Within PBEsol on r²SCAN geometries, amorphous Al2O3 with one added Mn atom (defect charge 0, ensemble average over cells) (remark: not checked against measurements; a learned potential made the glass; charge or spin leaves the guest in some cells; an electronic state is unsure; a lower path may be missing) is found to have an energy barrier to migrate 10 Å from the most stable site of 2.19 eV. Within DD-PBE0 on r²SCAN geometries, an extra Y atom in amorphous phosphosilicate with eight Si per P (defect charge +1, ensemble average over cells) (remark: not checked against measurements; the glass is a bond-switching model; a lower path may be missing) is found to have an energy barrier to migrate 10 Å from the most stable site of 5.20 eV. Within r²SCAN+rVV10 on r²SCAN geometries, an extra Sn atom in amorphous Zr2Al2O7 (charge +2, mean over cells) (remark: not checked against measurements; a learned potential made the glass; a lower path may be missing) is found to have an energy barrier to migrate 10 Å from the most stable site of 4.29 eV. amorphous Si4O5N2 with one added Ag atom (defect charge +1, ensemble average over cells) was studied in DD-PBE0 on r²SCAN geometries (remark: not checked against measurements; a learned potential made the glass), where its energy barrier to migrate 10 Å from the most stable site equals 0.90 eV. Within HSE06 on r²SCAN geometries, amorphous GeO2 with one added Ni atom (defect charge +2, ensemble average over cells) (remark: not checked against measurements; a learned potential made the glass) is found to have an energy barrier to migrate 10 Å from the most stable site of 1.58 eV. amorphous ZrO2 with one added Ir atom (defect charge +1, ensemble average over cells) was studied in r²SCAN+rVV10 on r²SCAN geometries (remark: not checked against measurements; a learned potential made the glass; a saddle is unconfirmed), where its energy barrier to migrate 10 Å from the most stable site equals 3.40 eV. Within HSE06 on r²SCAN geometries, amorphous SrTiO3 with one added Mo atom (defect charge +4, ensemble average over cells) (remark: not checked against measurements; a learned potential made the glass; a saddle is unconfirmed; a lower path may be missing) is found to have an energy barrier to migrate 10 Å from the most stable site of 5.48 eV. Within HSE06 on r²SCAN geometries, amorphous ZnSnO3 with one added Ir atom (defect charge +3, ensemble average over cells) (remark: not checked against measurements; a learned potential made the glass; a saddle is unconfirmed) is found to have an energy barrier to migrate 10 Å from the most stable site of 4.19 eV. amorphous Sc2O3 with one added Mo atom (defect charge 0, ensemble average over cells) was studied in r²SCAN+rVV10 on r²SCAN geometries (remark: not checked against measurements; a learned potential made the glass; a lower path may be missing), where its energy barrier to migrate 10 Å from the most stable site equals 2.44 eV. Y interstitial in amorphous SiOCN with an H content of 11% (defect charge +1, ensemble average over cells) was studied in r2SCAN (remark: not checked against measurements; the glass is a bond-switching model; an electronic state is unsure; a lower path may be missing), where its energy barrier to migrate 10 Å from the most stable site equals 3.34 eV. Within HSE06 on r²SCAN geometries, an extra Ir atom in amorphous GeO2 (charge 0, mean over cells) (remark: not checked against measurements; a learned potential made the glass) is found to have an energy barrier to migrate 10 Å from the most stable site of 2.15 eV. an extra Mo atom in amorphous La2O3 (charge +1, mean over cells) was studied in DD-PBE0 on r²SCAN geometries (remark: not checked against measurements; a learned potential made the glass; a saddle is unconfirmed; a lower path may be missing), where its energy barrier to migrate 10 Å from the most stable site equals 3.04 eV. amorphous Y2Si2O7 with one added Rh atom (defect charge 0, ensemble average over cells) was studied in r²SCAN+rVV10 on r²SCAN geometries (remark: not checked against measurements; a learned potential made the glass; a lower path may be missing), where its energy barrier to migrate 10 Å from the most stable site equals 1.56 eV. an extra Ir atom in hydrogenated amorphous silicon nitride (SiN:H) with 20% H (charge +1, mean over cells) was studied in r²SCAN+rVV10 on r²SCAN geometries (remark: not checked against measurements; the glass is a bond-switching model; a lower path may be missing), where its energy barrier to migrate 10 Å from the most stable site equals 4.24 eV. Within PBEsol on r²SCAN geometries, amorphous Ta2O5 with one added Al atom (defect charge +3, ensemble average over cells) (remark: not checked against measurements; a learned potential made the glass) is found to have an energy barrier to migrate 10 Å from the most stable site of 2.35 eV. amorphous HfSiO4 with one added Ni atom (defect charge +1, ensemble average over cells) was studied in HSE06 on r²SCAN geometries (remark: not checked against measurements; a learned potential made the glass), where its energy barrier to migrate 10 Å from the most stable site equals 0.94 eV. an extra Ni atom in amorphous Ta3N5 (charge +2, mean over cells) was studied in PBEsol on r²SCAN geometries (remark: not checked against measurements; a learned potential made the glass; an electronic state is unsure; charge or spin leaves the guest in some cells; a lower path may be missing), where its energy barrier to migrate 10 Å from the most stable site equals 1.65 eV. Within DD-PBE0 on r²SCAN geometries, ordinary-density a-SiO2 from a bond-switching model, with one extra W atom (defect charge +1, ensemble average over cells) (remark: not checked against measurements; the glass is a bond-switching model; a lower path may be missing; an electronic state is unsure) is found to have an energy barrier to migrate 10 Å from the most stable site of 2.35 eV. Within HSE06 on r²SCAN geometries, an extra Ti atom in porous OSG (SiCOH) with CH3:Si = 2:3 (defect charge 0, ensemble average over cells) (remark: not checked against measurements; the glass is a bond-switching model; charge or spin leaves the guest in some cells; a lower path may be missing; a saddle is unconfirmed) is found to have an energy barrier to migrate 10 Å from the most stable site of 2.95 eV. amorphous SnO2 with one added Ir atom (defect charge -1, ensemble average over cells) was studied in PBEsol on r²SCAN geometries (remark: not checked against measurements; a learned potential made the glass; a saddle is unconfirmed; a lower path may be missing; charge or spin leaves the guest in some cells), where its energy barrier to migrate 10 Å from the most stable site equals 3.86 eV. amorphous GeSe with one added W atom (defect charge +1, ensemble average over cells) was studied in r²SCAN+rVV10 on r²SCAN geometries (remark: not checked against measurements; a learned potential made the glass; charge or spin leaves the guest in some cells; a saddle is unconfirmed; a lower path may be missing), where its energy barrier to migrate 10 Å from the most stable site equals 4.16 eV. Within r²SCAN+rVV10 on r²SCAN geometries, Si-rich a-SiN:H (13% H) containing one added Ir atom (defect charge 0, ensemble average over cells) (remark: not checked against measurements; the glass is a bond-switching model; a lower path may be missing) is found to have an energy barrier to migrate 10 Å from the most stable site of 4.22 eV. Ni interstitial in amorphous SiOCN with an H content of 11% (defect charge 0, ensemble average over cells) was studied in r2SCAN (remark: not checked against measurements; the glass is a bond-switching model; a lower path may be missing), where its energy barrier to migrate 10 Å from the most stable site equals 2.51 eV. an interstitial Ag atom in amorphous hydrogenated silicon carbonitride, a-SiCN:H, containing 21 at.% H (defect charge +1, ensemble average over cells) was studied in HSE06 on r²SCAN geometries (remark: not checked against measurements; the glass is a bond-switching model; the guest binds to a flaw of the glass in some cells), where its energy barrier to migrate 10 Å from the most stable site equals 1.75 eV. Within r²SCAN+rVV10 on r²SCAN geometries, amorphous MgAl2O4 with one added Mo atom (defect charge +3, ensemble average over cells) (remark: not checked against measurements; a learned potential made the glass) is found to have an energy barrier to migrate 10 Å from the most stable site of 3.33 eV. Within r²SCAN+rVV10 on r²SCAN geometries, an extra Ir atom in amorphous TiSi2O6 (charge 0, mean over cells) (remark: not checked against measurements; a learned potential made the glass) is found to have an energy barrier to migrate 10 Å from the most stable site of 1.84 eV. Si-rich a-SiN:H (13% H) containing one added Sn atom (defect charge 0, ensemble average over cells) was studied in r2SCAN (remark: not checked against measurements; the glass is a bond-switching model; a lower path may be missing), where its energy barrier to migrate 10 Å from the most stable site equals 4.78 eV. amorphous GeSe2 with one added Al atom (defect charge +1, ensemble average over cells) was studied in HSE06 on r²SCAN geometries (remark: not checked against measurements; a learned potential made the glass; the guest binds to a flaw of the glass in some cells; a lower path may be missing), where its energy barrier to migrate 10 Å from the most stable site equals 2.60 eV. Within DD-PBE0 on r²SCAN geometries, an extra silver atom in amorphous hydrogenated silicon carbide (a-SiC:H) with H content of 42% (defect charge +1, ensemble average over cells) (remark: not checked against measurements; the glass is a bond-switching model) is found to have an energy barrier to migrate 10 Å from the most stable site of 0.82 eV.